Computed values

At the DFT-PBE level, orthorhombic BeB2C2 [Pmmn] shows a density of 2.32 g/cm3, an energy above the convex hull of competing phases of 23 meV atom⁻¹ and an energy of cohesion of 6.49 eV per atom.

According to r²SCAN+U, monoclinic CuVF8 [C2/m] has a density of 3.13 g/cm3 and an energy above the convex hull of competing phases of 15 meV atom⁻¹.

According to DFT-r2SCAN, YPd2As2 [I4/mmm] has a density of 8.12 g/cm3, an energy above the convex hull of competing phases of 103 meV atom⁻¹, an energy of cohesion of 4.46 eV per atom and a total density of states (TDOS) at E_F of 0.26 per eV per atom.

According to r²SCAN+U+rVV10, cubic FeCl3 [Im-3] has a density of 2.95 g/cm3. When FeCl3 (hexagonal, R-3) is measured, the density is 2.9 g/cm³ (298 K).